CF2 adsorbed on GaN(0001), with H on three in four of the top Ga atoms, coverage 0.95 per nm², reacted: CHF2 (with H from the surface, on Ga)
functional: r2SCAN+rVV10
remark: not checked against measurements; the slab has an unscreened polarization field; other products may be lower
reactive adsorption energy from the gas (negative if exothermic): -2.86 eV

amorphous Ga-Zn-O with Ga:Zn = 1:2, O atom (bonded to 3 Ga; 2.60 Å from the defect) at an O vacancy (charge 0; the missing O was bonded to 1 Ga and 2 Zn; nearest metals Ga at 1.5 Å, Zn at 1.5 Å, Zn at 2.1 Å, Ga at 3.2 Å and Zn at 3.4 Å)
functional: r²SCAN
remark: such values missed their lab check; a learned potential made the glass
¹⁷O quadrupole coupling constant (C_Q): 5.74 MHz
asymmetry ηQ of the quadrupole coupling tensor: 0.24

one Nb atom on a substrate-free InSe single layer with an isolated Se vacancy in the uppermost Se plane
functional: RPBE on r2SCAN+rVV10 geometries
remark: not checked against measurements; a trap on the path costs more to leave; from below, a trap on the path costs more to leave; the highest hop lies on one face, not in the crossing; assumes that the spin changes freely
crossing barrier from the upper face to the lower face, with the landed adatom as initial state: 0.94 eV

RuAl(110) with 4.0 Cl per nm² on the terrace, etch step *RuCl + *Cl → RuCl2(g) (the Ru is an adatom, and takes Cl from the terrace), 1.00 nm² cell
functional: r2SCAN+rVV10
remark: its electronic state is in doubt; r2SCAN+rVV10's magnetism here may be an artefact
ZPE correction to the activation energy: -0.03 eV

gaseous Pd(OH)(Me-amd)⁺, doublet, cation of: (N,N'-dimethylacetamidinato)(hydroxo)palladium
functional: r2SCAN-D4//ωB97X-D3(BJ)
ΔEel(doublet → quartet): 0.62 eV

o-HfO2 (Pca2_1) anion-codoped with N (1.56% of the anion sites) and H (1.56% of the anion sites), stress-free, Hf32O62NH cell
functional: HSE06 on r2SCAN+rVV10 geometries
remark: not checked against measurements
calculated energy band gap (counting any defect levels): 5.4 eV

reaction Mo((CH3)3CN)2(N(CH3)2)2* → Mo((CH3)3CN)(N(CH3)2)2* + (CH3)3CN* on Mo(321) precovered with 1.8 (CH3)3CN per nm², 1.67 nm² cell
functional: r2SCAN+rVV10//rev-vdW-DF2
remark: the same calculation in rev-vdW-DF2 missed its lab check on clean surfaces' barriers
apparent activation barrier, referenced to the gas-phase reactant: -3.57 eV

gas-phase dissociation PtF(acac) → Pt(acac) + F, acac: acetylacetonato
functional: ωB97M-V//ωB97X-D3(BJ)
remark: not checked against measurements
bond strength (BDE, 0 K): 4.41 eV

single F atom adsorbed on Ni(100)
functional: RPBE
remark: the same calculation in r2SCAN+rVV10 missed its lab check on barriers
activation energy for adatom hopping along the easiest direction: 0.150 eV

theta-Al2O3, magnesium substitutional on aluminum neighboring a hafnium substitutional on aluminum (MgAl–HfAl), charge +1, spin 1/2, on the Al site with 6 O at a mean 1.93 Å and the Al site with 6 O at a mean 1.93 Å, about C1 symmetry, nucleus: O with 2 Al at 1.83 to 1.96 Å and 1 Mg at 2.08 Å, with the most spin
functional: DD-PBE0 on HSE06 geometries
remark: HSE06, which gave the structure, may spread the hole too far
isotropic ¹⁷O hyperfine constant A_iso: -58.0 MHz
anisotropic part b of the ¹⁷O hyperfine interaction (A∥ = a_iso + 2b): -128 MHz
¹⁷O nuclear quadrupole coupling e²Qq/h: -14.9 MHz
N↑ − N↓ in the atom's Voronoi cell: 0.855 electrons

interstitial H near the interface of nitrided SiO2 on Si0.75Ge0.25(110) strained to Si, 0.5 Å into the amorphous SiO2 from interface 1, bonded to 1 N at charge +1, bonded to 1 Si at charge -1
functional: HSE
remark: one site in one model; the H stays a proton, with its electrons on the stack's own atoms
net spin magnetic moment in charge state 0: 1 Bohr magnetons
nearest-neighbor distance of the H atom, to N, charge state 0: 1.012 angstrom
intrinsic atomic orbital charge, H atom, q = 0: 0.31 e
maximum on-site spin moment from Hirshfeld partitioning, on Si, charge state 0: 0.40 Bohr magnetons

B* on Rh(211) with 11.2 pre-adsorbed B* per nm², 1.78 nm² cell
functional: optB88-vdW//rev-vdW-DF2
remark: the same calculation in rev-vdW-DF2 missed its lab check on clean surfaces; the clean surface's cell may differ in width
weakening of adsorption relative to the clean surface (positive if weaker): 0.85 eV